Crystal & Symmetry & Functional & Result \\
\hline
K$_{2}$BiSbS$_{4}$ & P2/m, monoclinic & r2SCAN+rVV10 & ΔE$_{f}$ -0.9 eV atom⁻¹ \\
dicobalt germanide (Co$_{2}$Ge) & P4/nmm, tetragonal & r²SCAN & Co 3d PDOS per atom integrated over occupied states 7.9; centroid of the occupied Co 3d PDOS (E$_{F}$ = 0) -2.40 eV; Ge 4s PDOS per atom integrated over occupied states 1.5; centroid of the occupied Ge 4s PDOS (E$_{F}$ = 0) -9.72 eV; Ge 4p PDOS per atom integrated over occupied states 3.1; centroid of the occupied Ge 4p PDOS (E$_{F}$ = 0) -4.36 eV \\
Ca$_{2}$MoF$_{8}$ & C2/m, monoclinic & r2SCAN+U shifted to the HSE06 gap & direct optical absorption onset E$_{onset}$ at 1 μm⁻¹ 4.60 eV; theoretical onset energy in excess of the band gap E$_{g}$ 1.46 eV; direct optical absorption onset E$_{onset}$ at 10 μm⁻¹ 5.98 eV; optical absorption coefficient for vertical transitions at a wavelength of 589 nm 0.00 per μm; ideal solar conversion efficiency of a 0.5 micron thick PV cell without phonon-assisted absorption 0.1 % \\
Ag$_{7}$Ga$_{2}$ & P$\bar{3}$1m, trigonal & r²SCAN & second-order elastic constant C$_{11}$ 141 GPa; second-order elastic constant C$_{12}$ 84.5 GPa; second-order elastic constant C$_{13}$ 70.0 GPa; second-order elastic constant C$_{33}$ 152 GPa; second-order elastic constant C$_{44}$ 19.9 GPa; second-order elastic constant C$_{15}$ 11.8 GPa \\